Computed values

Crystal	Space group	System	Method	Result
triclinic ordered AgGaSe0.5S1.5	P1, No. 1	+2.4% equibiaxial strain in (001)	DFT-r2SCAN	strain energy 6.540 meV atom⁻¹; avg. in-plane stress (+ = tension) 1.978 GPa
tetragonal ordered Zr0.25Ti0.75O2	P-4m2, No. 115	-1.2% equibiaxial strain in (110)	PET-OMAD-S (machine-learned potential)	strain energy 2.155 meV atom⁻¹; avg. in-plane stress (+ = tension) -2.397 GPa
GeSiO4	P21	+0.75% shear strain between [001] and [010]	DFT-PBE	strain energy 0.146 meV atom⁻¹; shear component of the stress tensor 0.399 GPa
Janus SnSSe	P3m1, No. 156	-1.5% equibiaxial strain in (0001)	PET-MAD-S 1.6+D3(BJ) (machine-learned potential)	strain energy 5.239 meV atom⁻¹; avg. in-plane stress (+ = tension) -2.352 GPa
cubic Sc6InSnC2	Fm-3m, No. 225	uniaxial [110] strain of -2%	MACE-MPA-0 (machine-learned potential)	strain energy 4.870 meV atom⁻¹; applied uniaxial stress (σ > 0 for tension) -4.261 GPa
TiHf	Pmm2	+2% uniaxial strain along [100]	PET-OMat-S (machine-learned potential)	strain energy 3.624 meV atom⁻¹; applied uniaxial stress (σ > 0 for tension) 2.978 GPa
CdZnO2	R3m	+3% biaxial strain in the (10-10) plane	DFT (LDA)	strain energy 11.22 meV atom⁻¹; avg. in-plane stress (+ = tension) 4.544 GPa
rutile TiO2	-	uniaxial [001] strain of +1%	Buckingham (force field)	strain energy 1.139 meV atom⁻¹; applied uniaxial stress (σ > 0 for tension) 3.599 GPa
M'-YTaO4	-	-1.5% equibiaxial strain in (001)	DFT (LDA)	strain energy 5.333 meV atom⁻¹; avg. in-plane stress (+ = tension) -4.978 GPa
monoclinic GaNbS4	P2/m, No. 10	-1.5% (100) biaxial strain, out-of-plane dimension fixed	PBE+D3(BJ)	strain energy 5.243 meV atom⁻¹; avg. in-plane stress (+ = tension) -2.615 GPa
HgZnSTe	R3m	+1% uniaxial strain along [11-20]	Stillinger-Weber (force field)	strain energy 0.488 meV atom⁻¹; applied uniaxial stress (σ > 0 for tension) 0.592 GPa
orthorhombic ordered In0.5Ga0.5Se0.75Te0.25	Fmm2, No. 42	[010]–[001] shear strain: +5.4%	vdW-DF-C09	strain energy 3.399 meV atom⁻¹; shear component of the stress tensor 0.812 GPa